First-principles data

| formula | space group | system | functional | remark | result |
|---|---|---|---|---|---|
| Si2N2O | Cmc21 | (V_O + F_O) complex, charge -1, atom: Si with 1 F at 1.77 Å, 3 N at 1.79 to 1.93 Å and 1 Si at 2.44 Å, 1.2 Å from the defect | PBEsol ΔSCF on r2SCAN geometries | such values missed their lab check; the frozen core may make Si's shifts 10 to 20% too large | Si 2p XPS chemical shift relative to the defect-free host -1.20 eV |
| beta-Si3N4 | - | Ir_i, charge -1, atom: Si with 4 N at 1.76 to 1.86 Å and 1 Ir at 2.29 Å, 2.3 Å from the defect | HSE06 ΔSCF on r2SCAN geometries | such values missed their lab check; the frozen core may make Si's shifts 10 to 20% too large | Si 2p XPS chemical shift relative to the defect-free host -0.90 eV |
| Si3N4 on Si(001) | - | Si atom (bonded to 4 N at 1.67 to 1.76 Å; 2.2 Å from the defect's centre; 1.7 Å into the amorphous Si3N4 from the interface) at an N dangling bond (backed by two Si) with added F (charge 0; at the interface) in a stack | PBEsol ΔSCF on HSE06 geometries | atoms' shifts narrowly missed their lab check; one small model of the interface; the frozen core made Si's shifts 12% too large in test molecules | Si 2p CLS vs. the same atom with the defect absent 0.24 eV; ΔEB^initial(Si 2p) vs. the same atom without the defect 0.31 eV; final-state contribution to the Si 2p core-level shift relative to the same atom without the defect -0.07 eV |
| InGaZnO4 | P2/m | Al on Ga's site next to Si on Ga's site, Ga and Zn ordered in rows, charge +1, atom: Si with 4 O at 1.63 to 1.67 Å, part of the defect | HSE06 ΔSCF on r2SCAN geometries | such values missed their lab check; the frozen core may make Si's shifts 10 to 20% too large | Si 2p core-level binding energy shift relative to substitutional Si on the Ga site in charge state +1 -0.03 eV |
| nitrided SiO2 film on the polar 4H-SiC surfaces | - | Si atom (bonded to 2 O at 1.65 to 1.66 Å, 1 N at 1.78 Å and 1 Si at 2.43 Å; 1.5 Å from the defect's centre; 2.4 Å into the amorphous SiO2 from the interface at the Si face (0001) of 4H-SiC) at an O vacancy (charge 0; 2.0 Å into the amorphous SiO2 from the interface at the Si face (0001) of 4H-SiC) in a stack | HSE06 ΔSCF | atoms' shifts narrowly missed their lab check; one small model of the interface; the frozen core made Si's shifts 12% too large in test molecules; includes this model's interface dipole | ΔBE(Si 2p) vs. the interior average of defect-free 4H-SiC 1.41 eV |
| Si | - | (Sb_Si + B_Si) complex, charge 0, atom: Si with 3 Si at 2.34 to 2.35 Å and 1 Sb at 2.58 Å, 2.6 Å from the defect | HSE06 ΔSCF on r2SCAN geometries | such values missed their lab check; one k-point can split like atoms by about 0.3 eV; the frozen core may make Si's shifts 10 to 20% too large | Si 2p XPS chemical shift relative to the defect-free host 0.26 eV |
| orthorhombic Hf0.5Zr0.5O2(100) on amorphous SiO2 | - | Si atom (bonded to 3 O at 1.60 to 1.64 Å and 1 Si at 2.42 Å; 1.3 Å from the defect's centre; 3.5 Å into the amorphous SiO2 from the interface) at an O vacancy (charge 0; 3.3 Å into the amorphous SiO2 from the interface) in a stack | r2SCAN ΔSCF on HSE06 geometries | atoms' shifts narrowly missed their lab check; one small model of the interface; the alloy is an ordered stand-in; the frozen core made Si's shifts 12% too large in test molecules | Si 2p CLS vs. the same atom with the defect absent -0.62 eV |
| m-phase HfO2(001) on an amorphous SiO2 layer | - | Si atom (bonded to 4 O at 1.57 to 1.83 Å; 3.2 Å from the defect's centre; 1.8 Å into the amorphous SiO2 from the interface) at an O vacancy (charge +2; 0.5 Å into the monoclinic HfO2 from the interface) in a stack | PBEsol ΔSCF on HSE06 geometries | atoms' shifts narrowly missed their lab check; one small model of the interface; atoms move off their sites; the frozen core made Si's shifts 12% too large in test molecules | silicon 2p binding energy minus its average over the interior of the amorphous SiO2 lacking the defect 0.88 eV; initial-state term of the Si 2p XPS chemical shift, measured from the mean peak position within the amorphous SiO2 layer of the model without the defect 1.37 eV; final-state contribution to the Si 2p core-level shift relative to the mean line inside defect-free amorphous SiO2 -0.49 eV |